Simulation summary

CdInBr3 in Pnma by r²SCAN+rVV10 -> position of the hole polaron level relative to the valence band edge 1.30 eV, hole self-trapping energy 0.37 eV
Sr2Ca(BO3)2 in C2/m by r2SCAN -> position of the hole polaron level relative to the valence band edge 2.01 eV, hole self-trapping energy 0.78 eV
BaPbTi2O6 in Pmm2 by r2SCAN -> position of the hole polaron level relative to the valence band edge 1.06 eV, hole self-trapping energy 0.30 eV
Ca3GeO4Cl2 in Pnma by r2SCAN -> position of the hole polaron level relative to the valence band edge 3.01 eV, hole self-trapping energy 1.07 eV
BaCl2·H2O in Pnma by r2SCAN -> position of the hole polaron level relative to the valence band edge 3.07 eV, hole self-trapping energy 1.04 eV
laurionite-type Ba(OH)I by r²SCAN+rVV10 -> position of the hole polaron level relative to the valence band edge 1.69 eV, hole self-trapping energy 0.57 eV
MgCd5As2Cl6 in P-3m1 by r²SCAN+rVV10 -> position of the hole polaron level relative to the valence band edge 1.08 eV, hole self-trapping energy 0.45 eV
Ba(BrO3)2 in C2/c by r2SCAN -> position of the hole polaron level relative to the valence band edge 2.54 eV, hole self-trapping energy 0.87 eV